First-principles data

compound; system; theory; remark; result
4H-SiC (P63mc) with V on 1.56% of the Si sites (7.6×10²⁰ cm⁻³); periodic array of neutral dopants, site beside 4 C (quasi-cubic), at the undoped r2SCAN lattice, site symmetry m, no spin-orbit coupling; LAK on r²SCAN geometries; "not checked against measurements; another form is close in energy, and other methods may prefer it"; "calculated mean energy of the lowest majority-spin V d level in the gap (above the valence band edge) 1.09 eV; calculated bottom of the lowest majority-spin V d level in the gap (above the valence band edge) 1.06 eV; calculated top of the lowest majority-spin V d level in the gap (above the valence band edge) 1.12 eV; filling of the lowest majority-spin V d level in the gap 100 %; share on V of the lowest majority-spin V d level in the gap 82 %"
Si0.5Ge0.5(001)-2×1:H (termination intact outside the reaction site); "band of the rock of SiH3 bonded to Si (mixed with the motion of the slab's own bonds; 4 modes per cell) at the reacting site after the step Si2H6(g) → SiH3* + SiH3* (at the two atoms of one dimer (bare Si and bare Si)), 2.5 nm² cell"; r²SCAN+rVV10; "not checked against measurements; the product may have lower forms"; infrared intensity (per cell, field normal to the surface) 0.9 km/mol
bare AlN(10-10) surface; ordered monolayer of the phosphonic acid C4H11O3P (R-PO(OH)2 → RPO3H* + H*, R = butyl, H* on a surface anion), 4.32 molecules per nm², 2 per cell; optB88-vdW on rev-vdW-DF2 geometries; "this kind of calculation missed its lab check; such changes were mostly too negative; protons moved, so the layer isn't quite the equation's product; the molecules pull a cation off the surface, and may etch it"; change in work function on coating (the step in the vacuum level, with no band bending) -0.76 eV
outward diffusion of O at the Ru(0001) surface; the most weakly bound atom of an adsorbed layer of 15.7 O atoms/nm² (9 per cell), with the others left on the surface, from its most stable site up to 2.15 Å deep to that on the surface; r²SCAN+rVV10 on rescaled rev-vdW-DF2 geometries; not checked against measurements; overall barrier (without zero-point energy) 2.66 eV